Computed values

We ran PBEsol on δ-MoN [P63mc] and found that its mean density of states in a window of roughly ±0.4 eV centred on E_F is 0.409 states/eV per atom.

When Ir5Ni3Ge4 [Pmm2, orthorhombic] is calculated with PBEsol, the mean density of states in a window of roughly ±0.4 eV centred on E_F is 0.580 states/eV per atom.

We ran PBE on MnFeNi [P3m1, trigonal] (-1.5% uniaxial strain along [0001]) and found that its mean density of states in a window of roughly ±0.2 eV centred on E_F is 1.256 states/eV per atom, its mean Fermi velocity ⟨v_F⟩ is 2.832 10⁵ m/s, its E(ε) − E(0) is 4.232 meV/atom and its applied uniaxial stress (σ > 0 for tension) is -8.271 GPa.

We ran PET-OMAD-S (machine-learned potential) on Mg2AsI [R3m, rhombohedral] (+1.5% biaxial strain in the (0001) plane) and found that its E(ε) − E(0) is 3.254 meV/atom and its mean in-plane stress (negative in compression) is 1.127 GPa.

Measurements on unstrained CdS (hawleyite, F-43m) find a refractive index of 2.5 (at 589 nm). Measurements on unstrained CdS (zincblende, F-43m) find an electronic permittivity of 5.27. We ran PBEsol on cubic cadmium monosulfide [F-43m, cubic] (+2% uniaxial strain along [001]) (remark: doubtful) and found that its ⟨ε_∞⟩ is 6.496 and its mean long-wavelength refractive index is 2.549.

When MgGeO2 [P4mm] is calculated with GLLB-SC, the average electron effective mass is 0.52 mₑ.

When molybdenum digermanide (MoGe2) [Pnma, orthorhombic] (+1.2% uniaxial strain along [100]) is calculated with r²SCAN, the mean density of states in a window of roughly ±0.4 eV centred on E_F is 0.127 states/eV per atom.

We ran PBEsol on YHf2Zr [Pmm2, orthorhombic] (+3.6% uniaxial strain along [001], other dimensions held) and found that its mean density of states in a window of roughly ±0.2 eV centred on E_F is 0.894 states/eV per atom, its mean Fermi velocity ⟨v_F⟩ is 2.717 10⁵ m/s, its E(ε) − E(0) is 13.11 meV/atom and its applied uniaxial stress (σ > 0 for tension) is 4.621 GPa.

When ZrPtS2Se2 [C2/m] (+1% biaxial strain in the (100) plane) is calculated with PBE+D3(BJ), the lattice constant a is 12.18 Å, the lattice parameter b is 3.718 Å, the c-axis lattice parameter is 6.004 Å, the calculated density is 6.671 g/cm^3, the mean NN distance is 2.495 Å and the shortest Se–neighbor distance in the first coordination shell is 2.562 Å.

When a 2D form of ordered Sn0.5Si0.5SSe is calculated with SCAN, the calculated band-gap energy is 0.43 eV.

We ran Stillinger-Weber (force field) on a 2D form of molybdenum(IV) telluride (MoTe2) (remark: without LO-TO splitting) and found that its highest-frequency Γ mode without LO–TO splitting is 331 cm-1.

When TaNbSe5 [Pmn21, orthorhombic] is calculated with PBE, the average electron effective mass is 0.73 mₑ.

When ordered CdSe0.5Te0.5 [R3m, rhombohedral] is calculated with RPBE+SOC (remark: doubtful: the gap is so narrow that the bands may be crossed or inverted), the calculated band-gap energy is 0.04 eV.

We ran r²SCAN+D3(BJ) on a sheet of Bi2InSbTe6 (remark: doubtful) and found that its orientationally averaged effective hole mass (harmonic average) is 0.356 mₑ.

We ran PBE on barium ferroniobate (Ba2FeNbO6) [Amm2, orthorhombic] (+0.8% biaxial strain in the (001) plane) and found that its lattice constant a is 8.489 Å, its lattice parameter b is 5.752 Å, its c-axis lattice parameter is 5.683 Å, its calculated density is 6.216 g/cm^3, its mean NN distance is 2.144 Å and its shortest Nb–neighbor distance in the first coordination shell is 1.951 Å.

We ran MACE-MPA-0 (machine-learned potential) on TiGeO4 [Pmn21, orthorhombic] and found that its E_f is -2.48 eV per atom.

We ran r²SCAN on NbWGe2 [Pmmm, orthorhombic] (at 3 GPa) and found that its mean density of states in a window of roughly ±0.2 eV centred on E_F is 0.540 states/eV per atom and its mean Fermi velocity ⟨v_F⟩ is 6.652 10⁵ m/s.

Experiment gives HfSiO4 (hafnon (zircon structure), I41/amd) a formation enthalpy of -2050.6 kJ/mol, or -3.5422 eV/atom (298 K, drop solution calorimetry). We ran MACE-MPA-0+D3(BJ) (machine-learned potential) on hafnium(IV) silicate (HfSiO4) [F-43m, cubic] and found that its E_f is -3.15 eV per atom.

When In5Ga2SbAs6 [R3m, rhombohedral] is calculated with r²SCAN, the calculated band-gap energy is 0.00 eV.

We ran PBEsol on TiCu [R-3m, rhombohedral] and found that its mean density of states in a window of roughly ±0.2 eV centred on E_F is 1.086 states/eV per atom, its mean Fermi velocity ⟨v_F⟩ is 3.442 10⁵ m/s and its relative total energy (P-6m2 phase taken as zero) is 5.18 meV/atom.

When ordered SnSe0.25Te0.75 [R-3m, rhombohedral] is calculated with LDA, the E_f is -0.31 eV per atom.

When TiW3 [P2/m, monoclinic] (-0.75% uniaxial strain along [001]) is calculated with EAM (force field), the E(ε) − E(0) is 0.895 meV/atom and the applied uniaxial stress (σ > 0 for tension) is -2.321 GPa.

When ordered InAg2Cl2.5Br0.5 [P3m1, trigonal] (+2% biaxial strain in the (10-10) plane, other dimensions held) is calculated with PBE, the calculated minimum direct band gap is 1.375 eV.

When rock-salt lithium bromide (at 1 GPa) is calculated with PBE+D3(BJ), the average electron effective mass is 0.35 mₑ.

When TaNbWC3 [P-62m, hexagonal] is calculated with PBE, the calculated density is 11.54 g/cm^3, the mean NN distance is 2.133 Å, the lattice constant a is 5.273 Å and the c-axis lattice parameter is 5.902 Å.

We ran PBE+D4 on As2Te2S [R3m, rhombohedral] and found that its calculated minimum direct band gap is 0.354 eV.

When Ge3Si3N8 [Cc] is calculated with PBE, the lattice constant a is 8.053 Å, the lattice parameter b is 13.91 Å, the c-axis lattice parameter is 5.831 Å, the calculated density is 4.213 g/cm^3, the mean NN distance is 1.772 Å and the lattice parameter β (conventional cell) is 90.83 degrees.

When FeCo2NiB4 [Pm, monoclinic] (at 4 GPa) is calculated with LDA (remark: doubtful), the mean density of states in a window of roughly ±0.2 eV centred on E_F is 0.291 states/eV per atom.

When Nb3W3C5 [Cm, monoclinic] is calculated with PBEsol, the calculated band-gap energy is 0.00 eV.

When HfSnSe4 [P-4m2, tetragonal] (at 0.5 GPa) is calculated with PBEsol, the cell volume per atom is 24.1 Å3/atom.

We ran PBE on SrMgO2 [Pnma, orthorhombic] and found that its orientationally averaged effective hole mass (harmonic average) is 1.010 mₑ.

We ran r²SCAN on Mn2HgS3 [Imm2, orthorhombic] (spins ferromagnetic) and found that its calculated band-gap energy is 0.39 eV.